First-principles data

An N dangling bond (backed by two Si and one Ga) (charge -1; 1.3 Å into the amorphous Si3N4 from the interface at the Ga face (0001) of GaN; nearest its centre are N at 0.0 Å, Si at 1.7 Å and Si at 1.8 Å) in a stack of Si3N4 on the polar faces of GaN was studied in PBEsol on HSE06 geometries (remark: atoms' shifts narrowly missed their lab check; one small model of the interface), where its defect-induced initial-state N 1s core-level shift for one atom 0.0 Å from the defect center equals -1.70 eV, its defect-induced initial-state Si 2p core-level shift for one atom 1.7 Å from the defect center equals -0.71 eV, its defect-induced initial-state Si 2p core-level shift for one atom 1.8 Å from the defect center equals -0.84 eV, its defect-induced initial-state Ga 2p core-level shift for one atom 2.0 Å from the defect center equals -0.73 eV, its defect-induced initial-state N 1s core-level shift for one atom 2.6 Å from the defect center equals -0.60 eV and its defect-induced N 1s XPS binding energy shift in the initial-state approximation, averaged over 2 atoms located 2.9 Å from the center of the defect equals -0.51 eV.